Computed values

| formula | case | functional | Al–P(leaving group) Wiberg bond index | net atomic charge of the aluminum centre from intrinsic atomic orbitals [e] | partial charge on the leaving phosphorus from intrinsic atomic orbital analysis [e] |
|---|---|---|---|---|---|
| INT3 of Al-P bond cleavage in the AlCl₂(H₂O)-PH₂ cluster model of AlP by H₃PO₄ in aqueous solution | 3 further explicit waters, etchant at 1 mol/L, a path on which the metal first binds the new group; at this point: with the bond whole and a new group other than water on the metal | ωB97M-V/SMD//B3LYP-D4 | 0.48 | 1.09 | 0.23 |